Crystal & Case & Theory & Remark & σ_ion (total, electron impact, 50 eV) [Å²] & σ_ion (total, electron impact, 70 eV) [Å²] & σ_ion (total, electron impact, 100 eV) [Å²] & σ_ion (total, electron impact, 200 eV) [Å²] & σ_ion (total, electron impact, 500 eV) [Å²] & σ_ion (total, electron impact, 1000 eV) [Å²] \\
\hline
gaseous Mo(C2H4)(CO)4 & name: tetracarbonyl(ethylene)molybdenum & binary-encounter-Bethe (BEB) theory on Hartree-Fock orbitals with an ωB97M-V threshold & not checked against measurements; Hartree-Fock's electronic state may differ from DFT's & 18.5 & 20.3 & 20.4 & 17.0 & 10.4 & 6.39 \\
gaseous V(NMe2)3 & name: tris(dimethylamido)vanadium & binary-encounter-Bethe (BEB) theory on Hartree-Fock orbitals with an ωB97M-V threshold & not checked against measurements; Hartree-Fock's electronic state may differ from DFT's & 25.0 & 26.8 & 26.3 & 21.2 & 12.6 & 7.67 \\
gaseous Sn(NEtMe)3 & name: tris(ethylmethylamido)tin & binary-encounter-Bethe (BEB) theory on Hartree-Fock orbitals with an ωB97M-V threshold & not checked against measurements & 32.7 & 34.7 & 33.8 & 26.7 & 15.6 & 9.43 \\
gaseous AlMe(NH3) & name: ammine(methyl)aluminium & binary-encounter-Bethe (BEB) theory on Hartree-Fock orbitals with an ωB97M-V threshold & not checked against measurements & 10.7 & 10.6 & 9.78 & 7.28 & 4.09 & 2.44 \\
gaseous iPrCp & name: isopropylcyclopentadienyl radical & binary-encounter-Bethe (BEB) theory on Hartree-Fock orbitals with an ωB97M-V threshold & not checked against measurements; its ionization threshold is unsure & 17.3 & 18.4 & 17.9 & 14.2 & 8.30 & 5.03 \\
gaseous VH & name: vanadium monohydride & binary-encounter-Bethe (BEB) theory on Hartree-Fock orbitals with an ωB97M-V threshold & not checked against measurements; Hartree-Fock's electronic state may differ from DFT's & 5.09 & 4.97 & 4.63 & 3.58 & 2.12 & 1.30 \\
gaseous ZrF(OH) & name: fluoro(hydroxo)zirconium & binary-encounter-Bethe (BEB) theory on Hartree-Fock orbitals with an ωB97M-V threshold & not checked against measurements; its ionization threshold is unsure; Hartree-Fock's electronic state may differ from DFT's; a ground state's spin is unsure & 6.96 & 7.42 & 7.38 & 6.14 & 3.79 & 2.35 \\
gaseous AlH2(AsH3) & name: (arsine)dihydridoaluminium & binary-encounter-Bethe (BEB) theory on Hartree-Fock orbitals with an ωB97M-V threshold & not checked against measurements & 9.89 & 9.60 & 8.68 & 6.21 & 3.36 & 1.97 \\
gaseous MoMe(CO)2 & name: dicarbonyl(methyl)molybdenum & binary-encounter-Bethe (BEB) theory on Hartree-Fock orbitals with an ωB97M-V threshold & not checked against measurements; Hartree-Fock's electronic state may differ from DFT's & 13.4 & 14.3 & 14.1 & 11.5 & 6.92 & 4.24 \\
gaseous Al(C5Me5)Me2 & name: dimethyl(pentamethylcyclopentadienyl)aluminium & binary-encounter-Bethe (BEB) theory on Hartree-Fock orbitals with an ωB97M-V threshold & not checked against measurements & 30.9 & 32.6 & 31.5 & 24.7 & 14.3 & 8.65 \\
gaseous LaH & name: lanthanum monohydride & binary-encounter-Bethe (BEB) theory on Hartree-Fock orbitals with an ωB97M-V threshold & not checked against measurements; its ionization threshold is unsure; Hartree-Fock's electronic state may differ from DFT's; spin-contaminated & 9.38 & 8.70 & 7.65 & 5.34 & 2.87 & 1.68 \\
gaseous Nb(NtBu)Br & name: bromo(tert-butylimido)niobium & binary-encounter-Bethe (BEB) theory on Hartree-Fock orbitals with an ωB97M-V threshold & not checked against measurements; Hartree-Fock's electronic state may differ from DFT's & 20.6 & 21.5 & 20.7 & 16.2 & 9.40 & 5.68 \\
gaseous Ru(acac)2 & name: bis(acetylacetonato)ruthenium & binary-encounter-Bethe (BEB) theory on Hartree-Fock orbitals with an ωB97M-V threshold & not checked against measurements; Hartree-Fock's electronic state may differ from DFT's & 29.8 & 32.4 & 32.4 & 26.7 & 16.2 & 9.93 \\
gaseous Al(allyl)2 & name: bis(allyl)aluminium & binary-encounter-Bethe (BEB) theory on Hartree-Fock orbitals with an ωB97M-V threshold & not checked against measurements & 17.8 & 18.3 & 17.5 & 13.5 & 7.73 & 4.65 \\
gaseous Ru(allyl)(cod) & name: (allyl)(1,5-cyclooctadiene)ruthenium & binary-encounter-Bethe (BEB) theory on Hartree-Fock orbitals with an ωB97M-V threshold & not checked against measurements; Hartree-Fock's electronic state may differ from DFT's & 31.0 & 32.7 & 31.8 & 25.3 & 14.9 & 9.01 \\
gaseous RhCp(CO)(NCMe) & name: (acetonitrile)(carbonyl)(cyclopentadienyl)rhodium & binary-encounter-Bethe (BEB) theory on Hartree-Fock orbitals with an ωB97M-V threshold & not checked against measurements; Hartree-Fock's electronic state may differ from DFT's & 24.1 & 25.7 & 25.3 & 20.6 & 12.3 & 7.53 \\
gaseous Nb(NtBu) & name: (tert-butylimido)niobium & binary-encounter-Bethe (BEB) theory on Hartree-Fock orbitals with an ωB97M-V threshold & not checked against measurements; Hartree-Fock's electronic state may differ from DFT's & 18.5 & 19.1 & 18.3 & 14.3 & 8.31 & 5.02 \\
gaseous HfF(NMe2)2 & name: bis(dimethylamido)fluorohafnium & binary-encounter-Bethe (BEB) theory on Hartree-Fock orbitals with an ωB97M-V threshold & not checked against measurements; Hartree-Fock's electronic state may differ from DFT's & 19.0 & 20.3 & 20.0 & 16.2 & 9.67 & 5.90 \\
gaseous Ge(vinyl) & name: vinylgermanium & binary-encounter-Bethe (BEB) theory on Hartree-Fock orbitals with an ωB97M-V threshold & not checked against measurements & 9.10 & 9.09 & 8.43 & 6.28 & 3.52 & 2.09 \\
gaseous WO(NH2)2 & name: diamidooxotungsten & binary-encounter-Bethe (BEB) theory on Hartree-Fock orbitals with an ωB97M-V threshold & not checked against measurements; Hartree-Fock's electronic state may differ from DFT's & 10.7 & 11.4 & 11.2 & 9.13 & 5.49 & 3.36 \\
gaseous SiH(OEt)2 & name: diethoxohydridosilicon & binary-encounter-Bethe (BEB) theory on Hartree-Fock orbitals with an ωB97M-V threshold & not checked against measurements & 15.3 & 16.5 & 16.3 & 13.2 & 7.84 & 4.78 \\
gaseous Rh(iPr-amd)(CO)2 & name: dicarbonyl(N,N'-diisopropylacetamidinato)rhodium & binary-encounter-Bethe (BEB) theory on Hartree-Fock orbitals with an ωB97M-V threshold & not checked against measurements; Hartree-Fock's electronic state may differ from DFT's & 31.0 & 33.6 & 33.5 & 27.5 & 16.5 & 10.1 \\
gaseous BCl2(NMe3) & name: dichloro(trimethylamine)boron & binary-encounter-Bethe (BEB) theory on Hartree-Fock orbitals with an ωB97M-V threshold & not checked against measurements & 17.6 & 18.6 & 18.0 & 14.1 & 8.19 & 4.94 \\
gaseous In(NH3) & name: ammineindium & binary-encounter-Bethe (BEB) theory on Hartree-Fock orbitals with an ωB97M-V threshold & not checked against measurements & 8.95 & 8.84 & 8.25 & 6.39 & 3.80 & 2.34 \\
gaseous ZrHCl & name: chlorohydridozirconium & binary-encounter-Bethe (BEB) theory on Hartree-Fock orbitals with an ωB97M-V threshold & not checked against measurements; Hartree-Fock's electronic state may differ from DFT's & 8.94 & 9.00 & 8.45 & 6.40 & 3.64 & 2.18 \\
gaseous Ir(NH2)3 & name: triamidoiridium & binary-encounter-Bethe (BEB) theory on Hartree-Fock orbitals with an ωB97M-V threshold & not checked against measurements; Hartree-Fock's electronic state may differ from DFT's & 13.5 & 14.3 & 14.0 & 11.3 & 6.74 & 4.11 \\
gaseous WH & name: tungsten monohydride & binary-encounter-Bethe (BEB) theory on Hartree-Fock orbitals with an ωB97M-V threshold & not checked against measurements; its ionization threshold is unsure; Hartree-Fock's electronic state may differ from DFT's & 7.13 & 7.05 & 6.55 & 4.95 & 2.82 & 1.69 \\
gaseous SiH2(OSiMe3) & name: dihydrido(trimethylsiloxo)silicon & binary-encounter-Bethe (BEB) theory on Hartree-Fock orbitals with an ωB97M-V threshold & not checked against measurements & 15.7 & 16.6 & 16.0 & 12.6 & 7.30 & 4.40 \\
gaseous Ni(MeCp)(allyl) & name: (allyl)(methylcyclopentadienyl)nickel & binary-encounter-Bethe (BEB) theory on Hartree-Fock orbitals with an ωB97M-V threshold & not checked against measurements; its ionization threshold is unsure; Hartree-Fock's electronic state may differ from DFT's & 20.3 & 22.0 & 22.0 & 18.4 & 11.4 & 7.05 \\
gaseous AlCl2(NH3) & name: amminedichloroaluminium & binary-encounter-Bethe (BEB) theory on Hartree-Fock orbitals with an ωB97M-V threshold & not checked against measurements & 12.2 & 12.5 & 11.8 & 9.02 & 5.13 & 3.07 \\
gaseous TaEtCl & name: chloro(ethyl)tantalum & binary-encounter-Bethe (BEB) theory on Hartree-Fock orbitals with an ωB97M-V threshold & not checked against measurements; Hartree-Fock's electronic state may differ from DFT's; a ground state's spin is unsure & 13.5 & 13.9 & 13.3 & 10.3 & 5.93 & 3.57 \\
gaseous Fe(CO)4(NH3) & name: amminetetracarbonyliron & binary-encounter-Bethe (BEB) theory on Hartree-Fock orbitals with an ωB97M-V threshold & not checked against measurements; its ionization threshold is unsure; Hartree-Fock's electronic state may differ from DFT's & 14.0 & 15.9 & 16.6 & 14.6 & 9.38 & 5.91 \\